Computed values

| Compound | Symmetry | Case | Functional | Remark | Migration volume (positive if pressure raises the barrier) [Å³] | Slope of the migration barrier with tensile biaxial strain in the (001) plane [meV/%] | Slope of the migration barrier with tensile strain under uniaxial stress along [100] [meV/%] |
|---|---|---|---|---|---|---|---|
| ordered Hf0.5Zr0.5O2 | #7 | diffusion of interstitial Ge, an ordered alloy, path: the lowest for long-range travel along one line, charge +4 | HSE | a rival form or path lies close; not checked against measurements | -2.9 | 116 | 64 |